K4InCl5 in C2/m / r2SCAN+rVV10 / K0: 22 GPa
orthorhombic ordered Hf0.5Zr0.5B2 in Pmmm / r2SCAN meta-GGA / K0: 250 GPa
orthorhombic Rh2PtGe in Cmcm / r2SCAN meta-GGA / bare plasma frequency ωpl: 4.57 eV / rms Fermi velocity ⟨v_F²⟩^(1/2): 3.88 ×10⁵ m/s / product of resistivity and mean free path: 9.96 ×10⁻¹⁶ Ω m² / minimum plasma frequency: 2.99 eV / maximum plasma frequency: 5.97 eV / product of bulk resistivity and mean free path (ρ0λ) along the optimal axis: 5.87 ×10⁻¹⁶ Ω m²
monoclinic ZnTeO4 in P2/c / GW (G₀W₀@r2SCAN) / theoretical lowest direct bandgap: 3.51 eV / quasiparticle weight at the valence band maximum: 0.77 / Z factor at the conduction band edge: 0.82 / theoretical E_gap with SO coupling: 3.17 eV / theoretical direct band gap with SOC: 3.51 eV
rhombohedral Zr2AuP in R-3m / r2SCAN meta-GGA / average volume per atom: 20 Å³/atom
tetragonal Mn3Si4 in I4/mmm / r2SCAN meta-GGA / average volume per atom: 11 Å³/atom
La8Co2In in C2/m / r2SCAN meta-GGA / enthalpy of formation: -0.1 eV per atom
orthorhombic Cs2TeOF4 in Cmcm / r2SCAN meta-GGA / splitting of the top two valence bands: 0.00 eV
hexagonal Ni2HfGa in P63/mmc / r2SCAN meta-GGA (remark: metallic, and in good metals electrons carry most of the heat) / ratio of bulk modulus to shear modulus: 2.24 / speed of longitudinal sound waves: 5.08 km/s / transverse wave speed cT: 2.69 km/s / average sound velocity: 3.01 km/s / Debye temperature TD: 370 K / minimum lattice thermal conductivity: 1.0 W m-1 K-1
Rb2AuF6 in C2/m / HSE06 hybrid DFT / theoretical band gap Eg: 2.6 eV
tetragonal SrRhGe in P4/nmm / r2SCAN+rVV10 / spectral width of the indefinite-permittivity range: 0.00 eV / avg. Im ε_inter for λ from 800 to 2500 nm: 19
alpha-KrF2 / r2SCAN+rVV10 / enthalpy of formation: -0.2 eV per atom [measured: KrF2 (solid): formation enthalpy 20 kJ/mol, or 0.0691 eV/atom (298 K)]
hexagonal Hf2PdAl3 in P63/mmc / r2SCAN meta-GGA / abs(m_spin) on Hf (SOC): 0.36 Bohr magnetons / spin contribution to the total magnetic moment with SOC: 1.28 μB per formula unit
tetragonal BaNiAuP in P4/nmm / HSE06 hybrid DFT / theoretical band gap Eg: 0.0 eV
hexagonal Rb2BO3 in P63/mmc / HSE06 hybrid DFT / theoretical band gap Eg: 2.0 eV
tetragonal Ca2IrPd3Ge4 in P-4m2 / r2SCAN meta-GGA / K0: 111 GPa